Simulation summary

- CuSrH<sub>3</sub> [Cmc2<sub>1</sub>], at 5 GPa: mBEEF calculated smallest direct gap 1.728 eV